Computed values

We ran r2SCAN + T-matrix and Boltzmann transport on a Ta_Ge center in diamond-cubic germanium [No. 227] (charge state +1, off-site Ta (interstitial–vacancy-like), free-carrier scattering neglected, defect concentration 1×10²⁰ cm⁻³) (remark: this method missed its lab check on dopants that give free carriers) and found that its mode-averaged phonon-defect scattering rate at 0.5 THz with only the interatomic force constants (IFCs) perturbed is 0.070 ns⁻¹, its mode-averaged phonon-defect scattering rate at 1 THz with only the interatomic force constants (IFCs) perturbed is 1.2 ns⁻¹, its mode-averaged phonon-defect scattering rate at 1.5 THz with only the interatomic force constants (IFCs) perturbed is 13 ns⁻¹, its mode-averaged phonon-defect scattering rate at 2 THz with only the interatomic force constants (IFCs) perturbed is 73 ns⁻¹, its mode-averaged phonon-defect scattering rate at 3 THz with only the interatomic force constants (IFCs) perturbed is 140 ns⁻¹ and its mode-averaged phonon-defect scattering rate at 4 THz with only the interatomic force constants (IFCs) perturbed is 170 ns⁻¹.

We ran r2SCAN+rVV10 on trisilylamine adsorbed on bare wurtzite ZnO(10-10) (molecular adsorption, coverage 0.75 nm⁻²) (remark: at best metastable, as a reacted form is lower in r2SCAN+rVV10) and found that its shortest bond length between an H atom of the adsorbate and an Zn atom of the surface is 1.95 Å, its largest change in silicon-hydrogen bond length on adsorption is 0.033 Å and its largest change in silicon-nitrogen bond length on adsorption is -0.020 Å.

We ran DD-PBE0 on HSE06 geometries on a complex of a P-on-C substitution and a vanadium-on-Si substitution in 4H-silicon carbide [No. 186] (4H polytype, charge 0, spin 1, on the quasi-cubic site of C and the quasi-cubic site of Si, about C3v symmetry, nucleus: P with 3 Si at 2.15 to 2.16 Å and 1 V at 2.28 Å, part of the defect, 2.28 Å from the atom with the most spin) and found that its atomic spin population (Voronoi partitioning) is 0.027 electrons.

When an N atom (in C6H16HfN2; bonded to 2 C and Hf; one of 2 alike) of the adsorbed product of the step O-H* + O-Hf(NEtMe)3* → (O)2Hf(NEtMe)2* + HNEtMe (earlier: Hf(NEtMe)4 binds at O-H and loses NEtMe as HNEtMe) on amorphous HfO₂ with 6.7 OH groups/nm² (adsorbed at a surface density of 0.84 × 10¹⁴ per cm²) is calculated with HSE06 ΔSCF on r2SCAN+rVV10 geometries (remark: its lab check passed, but had no case like this; one small patch, and a learned potential made the glass; the product may have lower forms), the N 1s BE (vs. E_vac of the adsorbate-free surface, one-point calibration to experiment) is 401.85 eV.

When an O atom (bonded to 2 In and 1 Zn at 1.98 to 2.11 Å) in amorphous indium gallium zinc oxide with an atomic ratio of In:Ga:Zn = 4:1:1 (pristine structure from quench run 7) is calculated with LAK on r2SCAN geometries (remark: such values missed their lab check; a learned potential made the glass), the ¹⁷O NMR quadrupolar coupling parameter C_Q is 5.10 MHz.

We ran rev-vdW-DF2 on an ordered monolayer of the thiol C11H24OS (R-SH → RS* + ½ H2, R = 11-hydroxyundecyl) on clean Rh(111) (4.6 molecules per square nanometre, with 2 in the computational cell) (remark: not checked against measurements) and found that its average reaction energy per adsorbate (uncoated surface and gas as reference, negative = favourable) is -2.90 eV, its area-normalized reaction energy with respect to the uncoated substrate and the vapor (negative values favorable) is -13.3 eV/nm² and its work function Φ of the uncoated substrate is 5.46 eV.

We ran LAK on La substituting for Hf in a TiN(111)/monoclinic HfO₂(001)/TiN(111) stack (7-fold O-coordinated site in m-HfO₂, 7.7 Å from the electrode's outermost plane at interface 2, 6.3×10¹³ cm⁻²) (remark: one site in one model; not checked against measurements) and found that its energy to form the defect with electrons exchanged at the electrode Fermi level and atoms with dhcp lanthanum and hcp hafnium is 0.84 eV.

When a Zn atom (bonded to 4 O; 2.10 Å from the defect) at an O vacancy (charge +2; the missing O was bonded to 2 In and 2 Zn; nearest metals Zn at 2.1 Å, In at 2.3 Å, In at 2.3 Å, Zn at 2.4 Å and Zn at 3.5 Å) in amorphous In-Ga-Zn oxide (In:Ga:Zn = 2:1:3) is calculated with HSE06 on r2SCAN geometries (remark: such values missed their lab check; a learned potential made the glass), the C_Q(⁶⁷Zn) is 26.8 MHz.

We ran HSE06 hybrid DFT on an O atom (bonded to 1 Si at 1.60 Å and 1 Ga at 1.80 Å with an angle of 118°; 5.2 Å from the defect's centre; 1.1 Å into the amorphous SiO2 from the interface at the Ga face (0001) of GaN) at an O vacancy with added H (charge -1; 0.9 Å into the amorphous SiO2 from the interface at the Ga face (0001) of GaN) in a stack of SiO₂/GaN (polar faces) (remark: one small model of the interface; atoms move off their sites) and found that its IAO atomic charge of oxygen in the electronic ground state is -0.88 e.

When a C atom (in CH3; bonded to 3 H, and to 3 W of the surface) of the adsorbed product of the step NMe2* → NMe* + CH3* (earlier: NMe2 is adsorbed alone) on clean W(110) (adsorbed at a surface density of 0.88 × 10¹⁴ per cm²) is calculated with r2SCAN ΔSCF on r2SCAN+rVV10 geometries (remark: not checked against measurements; the product may have lower forms), the core-level C 1s binding-energy shift (relative to C bonded to 3 H and N in gaseous HNMe2, after adding the adsorbate-free surface's work function) is -2.01 eV, the initial-state part of the C 1s shift (relative to C bonded to 3 H and N in gaseous HNMe2, after adding the adsorbate-free surface's work function) is 1.70 eV and the final-state (screening) part of the C 1s shift (relative to C bonded to 3 H and N in gaseous HNMe2, after adding the adsorbate-free surface's work function) is -3.71 eV.

When V_Ga near the Al₂SiO₅/(0001)-oriented GaN interface (GaN (0001̄) N-face against Al₂SiO₅, interface 2, 4.1 Å into GaN, site bonded to 4 N) is calculated with r2SCAN meta-GGA (remark: one site in one model; the defect moves or rebonds away from this site; includes a wider rearrangement of the stack; not converged with the cell's size; an unsure charge correction; the same calculation in HSE06 missed its lab check), the Hubbard U of the defect level, U_eff, with q = +3 as the middle charge state is 0.48 eV.

When *Hf(NH₃)Cl₄ → *Hf(NH₃)Cl₃ + *Cl on the Hf/N-terminated HfN(100) facet is calculated with rev-vdW-DF2 (remark: this method missed its lab check), the energy barrier for the surface reaction from the adsorbed initial state is 0.93 eV.